Computed values

We ran r2SCAN+rVV10 on the (110) surface of MnNiSn (space group F-43m) (6.1 Å film) (remark: doubtful) and found that its degree of spin polarisation around EF is -5.54 %.

When the CaFe2Si2(101) surface (space group #139) (3.6-Å-thick slab) is calculated with r2SCAN (remark: doubtful), the degree of spin polarisation around EF is 15.13 %.

We ran SOGGA on the (110) surface of Co3Zn (space group P4/mmm) (3.6 Å film) (remark: doubtful) and found that its degree of spin polarisation around EF is -70.50 %.

We ran PBEsol on the V(Rb)^{0} defect in Rb2NiF5 (space group #123) (32-atom host supercell) (remark: doubtful: the k-mesh, or the interpolation on it, may be too coarse) and found that its degree of spin polarisation around EF is -7.35 %, its net μ_spin per cell is 0.358 μB and its maximum local spin moment is 0.075 μB.

When the CeOBiS2(100) surface (space group #129) (6.0-Å-thick slab) is calculated with PBEsol, the degree of spin polarisation around EF is 77.37 % and the maximum local spin moment is 0.487 μB.

We ran HSE06 on the As(Se) defect (next to 1 Hf and 2 Ti) in a sheet of Hf2Ti2VSe10 (5% As-doped) (remark: doubtful: the cells may differ in a second way, such as a distortion that only some of them made, so their differences needn't come from the stated change) and found that its degree of spin polarisation around EF is -2.46 %, its net μ_spin per cell is 2.493 μB and its maximum local spin moment is 1.776 μB.

When a neutral Cu vacancy in PtNiCu2 (space group I4/mmm) (32-atom cell) is calculated with HSE06, the degree of spin polarisation around EF is -12.78 % and the maximum local spin moment is 0.980 μB.

We ran r2SCAN on the V(Eu)^{0} defect in EuHg (space group #221) (32-atom host supercell) and found that its degree of spin polarisation around EF is 68.84 %, its net μ_spin per cell is 107.6 μB and its maximum local spin moment is 6.959 μB.

We ran HSE06 on the Mn3Ni2(110) surface (space group #123) (7.8-Å-thick slab) (remark: doubtful) and found that its degree of spin polarisation around EF is -13.49 %.

When the CoIn5(100) surface (space group #140) (3.5-Å-thick slab) is calculated with WC (remark: doubtful: the smearing may have much effect on the result), the degree of spin polarisation around EF is 0.80 % and the maximum local spin moment is 0.101 μB.

We ran r2SCAN on Ru2CoNi2Al5 (space group #123) and found that its degree of spin polarisation around EF is 7.76 % and its maximum local spin moment is 0.705 μB.

When Cu2Ni5 (space group #12) is calculated with r2SCAN, the degree of spin polarisation around EF is -67.41 % and the maximum local spin moment is 0.650 μB.

We ran PBEsol on a (001)-oriented film of MnNi2 (around 11 Å thick, {100} surface in the parent cubic setting, substitutional Co on the outermost Mn sites) and found that its degree of spin polarisation around EF is -57.09 % and its maximum local spin moment is 3.248 μB.

When the FeZn2(001) surface (space group #63) (4.2-Å-thick slab) is calculated with r2SCAN+rVV10, the degree of spin polarisation around EF is -37.99 % and the maximum local spin moment is 3.074 μB.

When the (110) surface of FePd3Cu (space group Cmcm) (7.6 Å film) is calculated with MS-B86bl (remark: doubtful), the degree of spin polarisation around EF is -39.45 %.

We ran r2SCAN on nickel aluminum oxide (space group #141) and found that its degree of spin polarisation around EF is -100 % and its maximum local spin moment is 1.644 μB.

When Y4HfTiIr2Si4 (space group #121) is calculated with PBEsol, the degree of spin polarisation around EF is -0.85 %.

We ran HSE06 on the Co2NiAl4(11-20) surface (space group #160) (4.1-Å-thick slab) (remark: doubtful) and found that its degree of spin polarisation around EF is 5.57 %.

We ran optPBE-vdW on the hexagonal GdPdAl(10-10) surface (6.2-Å-thick slab) and found that its degree of spin polarisation around EF is -47.44 % and its maximum local spin moment is 6.772 μB.

We ran PBEsol on TbScGe (space group #139) and found that its degree of spin polarisation around EF is -65.68 % and its maximum local spin moment is 6.006 μB.

When the Co5PdNi6(010) surface (space group #65) (15.7-Å-thick slab) is calculated with r2SCAN (remark: doubtful), the degree of spin polarisation around EF is -63.89 %.

When the Rh3NiGa2(11-20) surface (space group #164) (4.2-Å-thick slab) is calculated with PBEsol, the degree of spin polarisation around EF is -4.15 % and the maximum local spin moment is 0.179 μB.

We ran r2SCAN on the TiFe2Al5(100) surface (space group #139) (3.9-Å-thick slab) and found that its degree of spin polarisation around EF is 3.11 % and its maximum local spin moment is 2.696 μB.

When the TiVZn4(110) surface (space group #123) (3.8-Å-thick slab) is calculated with WC, the degree of spin polarisation around EF is -40.86 % and the maximum local spin moment is 0.925 μB.